[r²SCAN] TaRu2Al (P4/mmm): Debye temperature from elastic constants = 459.1 K
[PBEsol] Nb2MoRu (P4/mmm): Debye temperature from elastic constants = 414.8 K
[PBEsol] rock-salt CdS (Fm-3m): Debye temperature from elastic constants = 306.5 K [observed: CdS (wurtzite, P63mc): Debye temperature 220 K]
[PBEsol] GaAl2N3 (I4/mmm): Debye temperature from elastic constants = 972.5 K
[PBEsol] Ba3PbSe4 (Pm-3m): Debye temperature from elastic constants = 201.9 K
[r²SCAN] WCu2Pt (P4/mmm): Debye temperature from elastic constants = 214.7 K
[r²SCAN] TaVC2 (P-6m2): Debye temperature from elastic constants = 515.5 K
[PBEsol] Pt (Fm-3m): Debye temperature from elastic constants = 240.6 K [observed: Debye temperature 230 K (approximate value)]
[PBEsol] ε-ZrH2 (I4/mmm), under 5 GPa (remark: doubtful): Debye temperature from elastic constants = 415.5 K
[PBEsol] Ga3PSb2 (Imm2): Debye temperature from elastic constants = 296.5 K
[r²SCAN] LuS (Fm-3m), with the lattice vectors of LaS: Debye temperature from elastic constants = 104.3 K
[PBEsol] ZrSiC2 (P3m1): Debye temperature from elastic constants = 481.5 K